Computed values

Q: What does r2SCAN meta-GGA give for WV [Fd3̄m] (remark: without LO-TO splitting)?
A: The top zone-centre optical mode is 293 cm⁻¹.

Q: What does SevenNet-0 (machine-learned potential) give for Cu₄AgNb [F4̄3m] (constrained to the NbRuCu₄ lattice)?
A: The lowest zone-centre optic mode frequency (negative when imaginary) is 77.29 cm⁻¹.